Simulation summary

We ran r2SCAN+rVV10+SOC on Cd substituting for In (site 1 of 2) in In4GaAlAs6 [C222] (1 in 8) (remark: doubtful: it includes the strain energy of another functional's geometry) and found that its substitution energy is 0.95 eV.

We ran PBEsol on P substituting for Se (site 3 of 3) in Sc6BSe5 [C2/m] (1 in 15) and found that its near-Fermi-level density of states (DOS, window half-width ≈ 0.4 eV) is 0.388 states/eV per atom.

We ran HSE06 on WC-type TaN and found that its elastic modulus C33 is 913.3 GPa, its elastic modulus C44 is 264.0 GPa, its Poisson's ratio from the Hill-averaged bulk and shear moduli is 0.203, its polycrystalline longitudinal elastic wave velocity vl is 6.994 km/s, its transverse elastic wave velocity in the polycrystal is 4.269 km/s and its Debye temperature (elastic) is 637.6 K.

We ran r2SCAN+rVV10 on neutral interstitial oxygen in Sr₄TiCoO₈ [Cmmm] (supercell size: 28 atoms, reference: pure elements) (remark: doubtful: it includes the strain energy of another functional's geometry) and found that its defect formation energy is 0.64 eV.

We ran PET-OMat-S (machine-learned potential) on a neutral bismuth vacancy in Li₄SrBi₂ [R3̄m] (supercell size: 49 atoms, reference: pure elements) and found that its defect formation energy is 2.79 eV.

When La₂NiS [Cmcm] is calculated with HISS, the calculated electronic band gap is 0.00 eV.

When ZrAu₂(100) surface [I4/mmm] (3.5 Å thick layer) is calculated with HSE06 (remark: doubtful: it includes the strain energy of another functional's geometry), the specific surface energy is 1.73 J/m^2.

We ran PBEsol on a substitutional niobium impurity at the germanium site in Fr₂GeP₂ [Ibam] (with 25% niobium) (remark: doubtful) and found that its calculated largest energy gap near the Fermi level is 0.533 eV.